- clean (111) surface of copper, reaction Hf(MeCp)2Me2 → C14H19Hf* + H* (by C-H scission; Hf(MeCp)2Me2 = dimethylbis(methylcyclopentadienyl)hafnium) at a full inhibitor layer of butanethiol (bound by BuSH → C4H9S* + ½ H2; 6.1 per nm²), less one molecule per cell,, in-plane cell area 1.48 nm²: optB88-vdW//r²SCAN+rVV10 (remark: not checked against measurements; an unconfirmed saddle) transition-state energy relative to the separated reactants 2.24 eV, barrier height measured from the adsorbed state 3.16 eV, ΔE‡ shift of the TS level by the inhibitor (inhibited − uninhibited, best site on each) 1.75 eV
- bare TiN(100), reaction [CH3O]* + Mo(cht)(CO)3 → [CH3O]Mo(cht)(CO)2* + CO (Mo(cht)(CO)3 = tricarbonyl(cycloheptatriene)molybdenum) at a full inhibitor layer of trimethoxy(propyl)silane (bound by Si(nPr)(OMe)3 → SiC5H13O2* + CH3O*; 1.7 per nm²), 1.78 nm² cell: rev-vdW-DF2//r²SCAN+rVV10 (remark: not checked against measurements; a spectator ligand has slipped on or left its metal; an unconfirmed saddle) transition-state energy relative to the separated reactants 1.28 eV, barrier height measured from the adsorbed state 1.89 eV
- amorphous Al2O3 with 7.2×10¹⁴ OH/cm², reaction [C6H5N]H* + InCp → [C6H5N]In* + CpH (InCp = (cyclopentadienyl)indium) at a full inhibitor layer of aniline (bound by aniline + OH* → C6H6N* + H2O; 4.5 per nm²), in-plane cell area 1.11 nm²: optB88-vdW//r²SCAN+rVV10 (remark: not checked against measurements; from a constrained structure, not a true saddle; one patch of a glass that a learned potential made; the slab has a lower form) transition-state energy relative to the separated reactants 3.46 eV, barrier height measured from the adsorbed state 3.90 eV
- amorphous HfO2 with 6.7×10¹⁴ OH/cm², reaction O-H* + HfCpCl3 → O-Hf(C5H5)Cl2* + HCl (HfCpCl3 = trichloro(cyclopentadienyl)hafnium) at a full inhibitor layer of acetylacetone (enol) (bound by Hacac + OH* → C5H7O2* + H2O; 3.3 per nm²), in-plane cell area 1.19 nm²: HSE06-D3(BJ)//r²SCAN+rVV10 (remark: not checked against measurements; a surface atom is drawn up, over an unknown barrier; an unconfirmed saddle; one patch of a glass that a learned potential made) transition-state energy relative to the separated reactants 1.53 eV, ΔE‡ shift of the TS level by the inhibitor (inhibited − uninhibited, best site on each) 2.94 eV